Computed values

RbSrTlCl6 in P312 / DFT-PBEsol (remark: without LO-TO splitting) / highest Γ-point phonon frequency: 236 cm-1
Mg5ZnO6 in R32 / OFR2 / cell volume per atom: 11.0 Å³/atom